amorphous InGaZnO4 of low density (5.53 g/cm³), O atom (neighbours Zn at 1.89 Å (which has 4 O), In at 2.18 Å (5 O), In at 2.20 Å (5 O), In at 2.24 Å (6 O); 2.63 Å from the defect) at interstitial H (charge -1; as H on metal; nearest metals In at 1.8 Å, In at 2.3 Å, Ga at 3.2 Å, Zn at 3.5 Å and Ga at 3.5 Å) by HSE06 on r2SCAN geometries (remark: such values missed their lab check; a learned potential made the glass; usually not the lowest form at this charge) -> C_Q (e²qQ/h) of ¹⁷O 1.06 MHz, η_Q 0.55